First-principles data

At the HISS level, a Ga dangling bond (backed by three N) near the interface of SiO2 on GaN(1-100) (0.6 Å into the GaN from interface 1) (remark: one site in one model; one charge is only metastable; the same calculation in HSE06 failed its lab check on Si and SiC) shows a 0/-1 CTL relative to the GaN VBM of 4.31 eV.

According to r2SCAN meta-GGA, an In atom (bonded to 5 O and 1 H; to 5 O without the defect; 2.16 Å from the defect) at an O vacancy holding one H (charge +1; as H on metal; the missing O was bonded to 3 In; nearest metals In at 2.0 Å, In at 2.5 Å, Zn at 2.8 Å, In at 2.9 Å and In at 3.3 Å) in amorphous In-Ga-Zn oxide (In:Ga:Zn = 4:2:3) (remark: such values missed their lab check, which had only other elements; a learned potential made the glass) has a ¹¹⁵In quadrupolar coupling constant C_Q of -334 MHz and an electric field gradient asymmetry parameter of 0.44.

At the RPBE//rev-vdW-DF2 level, the reaction Mo(N(CH3)2)4* → Mo(N(CH3)2)3* + N(CH3)2* on Mo(110) precovered with 11.4 H per nm² (slab cell with a surface area of 1.75 nm²) shows a transition-state energy referenced to the vapor-phase reactant of 0.87 eV and a transition-state energy relative to that on the clean surface, both referenced to the gas phase of 1.39 eV.

At the HSE06 on r2SCAN+rVV10 geometries level, rock salt GaN with Ca on 16.7% of the cation sites and Hf on 16.7% of the cation sites (stress-free, one quasi-random Ga32Ca8Hf8N48 cell) (remark: this method missed its lab check) shows a calculated band-gap energy (counting any defect levels) of 2.7 eV.

According to DFT (PBEsol), Al_Ca–V_Ca defect complex in Al2Ca intermetallic (No. 227) (remark: the same calculation in r2SCAN missed its lab check on diffusion in compounds) has an E_m of 0.99 eV and a Q (formation plus migration), stoichiometric crystal at 300 °C of 3.99 eV.

At the r2SCAN+rVV10 level, Si-doped polar orthorhombic (Pca2_1) HfO2 with Si on 3.12% of the cation sites and uncompensated vacancies on 3.12% of the O sites (stress-free boundary conditions, one quasirandom Hf31SiO62 simulation cell, whole-cell polarization switching that swaps polar and spacer layers) shows a mean anion travel with respect to the cation sublattice of 0.529 Å and a Z* of an anion averaged over its travel of -1.98 e.

At the r2SCAN meta-GGA level, the phosphorus–gallium complex (P_{Ge}–Ga_{Ge}) in Ge-I (C_3v configuration in the 0 charge state, lattice constants fixed at measured values) shows an average P–Ge bond length (3 bonds of the defect P, 64-site supercell, single k-point) of 2.407 Å and a total spin magnetic moment of 0 Bohr magnetons.

At the r2SCAN+rVV10 level, the reaction Si-N + H2O → Si-OH + H-N of one molecule with one Si-N bond in amorphous Si2N2O (at one 1.88 Å bond picked for a low transition state, with the attacked Si bonded to 4 N, and the leaving N to 3 Si at angles of 89° and 156° to the bond) (remark: this method missed its lab check on reaction energies; a learned potential made the glass) shows a reaction free energy (25 °C, 1 bar of each gas) of -0.77 eV, a reaction free energy (400 °C, 1 bar of each gas) of -0.13 eV and a reaction free energy (900 °C, 1 bar of each gas) of 0.70 eV.